Ca2CuAl3 [P63/mmc] by r2SCAN → elastic modulus c11 131 GPa, elastic modulus c12 31.3 GPa, elastic modulus c13 29.5 GPa, elastic modulus c33 136 GPa, elastic modulus c44 45.5 GPa
MnScF7 [P21] by r2SCAN+U → elastic modulus c46 5.7 GPa